First-principles data

| crystal | case | functional | result |
|---|---|---|---|
| third intermediate in the aqueous cleavage of the Si-O bond of Si(OH)3-OSn(OH)3 (a cluster model of a silicate of Sn) by water (helped by H3PO4) | 3 further explicit waters, etchant at 1 mol/L, associative path; at this point: adduct | B3LYP-D4/C-PCM | Si(central)–O(leaving) bond length 1.849 Å |
| the first transition state in the aqueous cleavage of the Si-O bond of Si(OH)2-O in the ring Si(OH)2O(Si(OH)2O)2 (a cluster model of strained SiO2) by acid hydrolysis with H3O⁺ | 3 further explicit waters, etchant at 1 mol/L, associative path; at this point: Si-O forms | B3LYP-D4/C-PCM | Si(central)–O(leaving) bond length 1.675 Å; absolute value of the imaginary frequency 101 cm⁻¹; Si-O distance (forming bond) 2.269 Å; ∠(incoming group···central atom–leaving group) 178 deg |
| second transition state in the aqueous cleavage of the Si-O bond of SiH2(SiH3)-OH (a cluster model of silicon) by HF2⁻ | 3 further explicit waters, etchant at 1 mol/L, associative path; at this point: Si-O breaks and 2 H transfers | B3LYP-D4/C-PCM | Si(central)–O(leaving) bond length 1.955 Å; absolute value of the imaginary frequency 571 cm⁻¹ |
| the second transition state in the aqueous cleavage of the Si-O bond of Si(OH)F2-OSiH3 (a cluster model of SiO2) by HF2⁻ | 4 further explicit waters, etchant at 1 mol/L, associative path; at this point: Si-F forms and H transfer | B3LYP-D4/C-PCM | Si(central)–O(leaving) bond length 1.684 Å; absolute value of the imaginary frequency 157 cm⁻¹; Si-F distance (forming bond) 2.316 Å; ∠(incoming group···central atom–leaving group) 176 deg |
| second transition state in the aqueous cleavage of the Si-O bond of Si(C2H5)(OH)2-OSiH3 (a cluster model of a low-k film or a silane's monolayer) by HF with H3O⁺ | 3 further explicit waters, etchant at 1 mol/L, its parts already together, associative path; at this point: H transfer | B3LYP-D4/C-PCM | Si(central)–O(leaving) bond length 1.849 Å; absolute value of the imaginary frequency 559 cm⁻¹ |
| the second transition state in the aqueous cleavage of the Si-O bond of Si(OCH3)2(CH2CH2CH3)-OCH3 by acid hydrolysis with H3O⁺ | 3 further explicit waters, etchant at 1 mol/L, associative path; at this point: Si-O breaks and H transfer | B3LYP-D4/C-PCM | Si(central)–O(leaving) bond length 2.221 Å; absolute value of the imaginary frequency 40 cm⁻¹ |
| first saddle point along the reaction coordinate for Si–O cleavage by NH2O⁻ in water (SiO2 modeled as a Si(OH)2F-OSi(OH)3 cluster) | 3 further explicit waters, etchant at 1 mol/L, associative path; at this point: Si-O forms and H transfer | B3LYP-D4/C-PCM | Si(central)–O(leaving) bond length 1.639 Å; absolute value of the imaginary frequency 181 cm⁻¹; Si-O distance (forming bond) 2.336 Å; ∠(incoming group···central atom–leaving group) 85 deg |
| second intermediate in the aqueous cleavage of the Si-O bond of SiH2(SiH3)-OH (a cluster model of silicon) by HF | 3 further explicit waters, etchant at 1 mol/L, associative path; at this point: adduct | B3LYP-D4/C-PCM | Si(central)–O(leaving) bond length 2.237 Å; interatomic distance between Si and F in the new bond 1.697 Å; angle of the new bond relative to the bond to the leaving group 175 deg |